r2SCAN with spin–orbit coupling predicts that rhombohedral TaHTe2 in R3m has a r2SCAN gap with the coupling of 1.25 eV.
r2SCAN with spin–orbit coupling gives tetragonal SrBa4O5 in I4/m a r2SCAN gap with the coupling of 2.50 eV.
r2SCAN with spin–orbit coupling predicts that AgInO(SeO4) in C2/c has a r2SCAN gap with the coupling of 1.05 eV.
r2SCAN with spin–orbit coupling predicts that hexagonal RuAcLiH6 in P-6m2 has a r2SCAN gap with the coupling of 0.12 eV.
r2SCAN with spin–orbit coupling gives orthorhombic WLa2C3 in Cmce a r2SCAN gap with the coupling of 0.30 eV.
r2SCAN with spin–orbit coupling gives C14H11NO2 in P-1 a r2SCAN gap with the coupling of 2.78 eV.
r2SCAN with spin–orbit coupling gives tetragonal CaRbH2F in P4/mmm a r2SCAN gap with the coupling of 3.56 eV.
r2SCAN with spin–orbit coupling gives Na4SiS4 in P-421c a r2SCAN gap with the coupling of 3.44 eV.
r2SCAN with spin–orbit coupling gives tetragonal Li2RbF3 in I4/mmm a r2SCAN gap with the coupling of 8.24 eV.
r2SCAN with spin–orbit coupling predicts that cubic IrLaF6 in Fm-3m has a r2SCAN gap with the coupling of 2.53 eV.
r2SCAN with spin–orbit coupling gives cubic LuKFr2Cl6 in Fm-3m a r2SCAN gap with the coupling of 5.84 eV.
r2SCAN with spin–orbit coupling gives orthorhombic AgRbCsP in Ama2 a r2SCAN gap with the coupling of 1.35 eV.
r2SCAN with spin–orbit coupling predicts that Rb2CeSc2Se6 in C2/m has a r2SCAN gap with the coupling of 0.92 eV.
r2SCAN with spin–orbit coupling predicts that monoclinic Al10PtBa3O20 in C2/m has a r2SCAN gap with the coupling of 3.22 eV.
r2SCAN with spin–orbit coupling gives elpasolite NaCs2SbCl6 a r2SCAN gap with the coupling of 3.28 eV.
r2SCAN with spin–orbit coupling predicts that rhombohedral V2BaLi2O7 in R32 has a r2SCAN gap with the coupling of 3.90 eV.